DFT results

Co₂PtSi₆ [Immm] | r2SCAN meta-GGA (remark: doubtful: it includes the strain energy of another functional's geometry) | formation energy per atom: -0.43 eV per atom
SnMoS₃Te [P3m1] | DFT-LDA | formation energy per atom: -0.50 eV per atom
LaYGa₂O₆ [R32] | DFT (PBE) (remark: doubtful: it includes the strain energy of another functional's geometry) | formation energy per atom: -2.61 eV per atom
AlIn [R-3m] | DFT (PBE) | formation energy per atom: 0.19 eV per atom
Cr₃Fe₃Ir₂ [P-6m2] | SevenNet-l3i5 (machine-learned potential) | formation energy per atom: -0.14 eV per atom
Ta2NbC3 [P-6m2] | DFT (PBE) | formation energy per atom: -0.23 eV per atom
AgIn₂ [R-3m] | AM05 | formation energy per atom: 0.07 eV per atom
Ge₂OF₂ [C2/m] | r2SCAN meta-GGA (remark: doubtful: it includes the strain energy of another functional's geometry) | formation energy per atom: -1.83 eV per atom
Al₂TaNbO₈ [Cm] | MACE-MPA-0 (machine-learned potential) | formation energy per atom: -3.03 eV per atom
NaCuB₂Te₄ [I422] | PET-OMat-S (machine-learned potential) | formation energy per atom: 0.19 eV per atom
In₄GaAlAs₆ [Cm] | MACE-MPA-0 (machine-learned potential) | formation energy per atom: -0.28 eV per atom
Mg₃CdCo₂Te₆ [Pm] | SevenNet-l3i5 (machine-learned potential) | formation energy per atom: -0.36 eV per atom